First-principles data

Hf2AlSi2 (Immm), (100) surface, 7.7 Å film
functional: HISS
DOS near E_F (about ±0.2 eV): 0.360 states/eV per atom

triclinic Cs1 S1 Se2 V1 (P-1), (010) slab, 19.7 Å thick
functional: HSE06 hybrid DFT
remark: doubtful: the reference from which the result counts may be unsound
surface formation energy: 0.06 J/m²

tetragonal Al5 N1 P4 (I-4), neutral Al vacancy (V_Al) (next to 4 P), 30-atom supercell, referenced to the pure elements
functional: rMS-RPBEl
remark: doubtful: it includes the strain energy of another functional's geometry
E_form: 4.76 eV

UFe2Si2 (I4/mmm), (100) surface, 7.8 Å film
functional: SOGGA
remark: doubtful
magnetic moment per atom: 0.06 μB/atom

tetragonal At2 Cl2 Cs2 Sn1 (I4/mmm), (100) slab, 11.1 Å thick
functional: r2SCAN meta-GGA
conduction band minimum below the vacuum level: 2.76 eV

hexagonal Au2 Nb1 (P6/mmm), (11-20) slab, 6.9 Å thick
functional: r2SCAN meta-GGA
surface formation energy: 1.87 J/m²

orthorhombic Nb2 S8 V1 W1 (Pmm2), neutral Nb vacancy (Vac_Nb) (site 2 of 2), 24-atom host supercell
functional: HSE06+D3(BJ)
largest local magnetic moment (spin contribution): 0.990 Bohr magnetons

tetragonal Fe1 Pt3 (P4/mmm), Cr dopant on a Pt site (Cr_Pt) (site 2 of 2), 1 out of 24
functional: DFT (PBEsol)
largest local magnetic moment (spin contribution): 3.263 Bohr magnetons